Simulation summary

DFT (r2SCAN) predicts that Ti5FeRu4 in P4/mmm has a mean Bader atomic volume of titanium of 9.3 Å^3, a mean Bader atomic volume of iron of 16.5 Å^3 and a mean Bader atomic volume of ruthenium of 19.7 Å^3.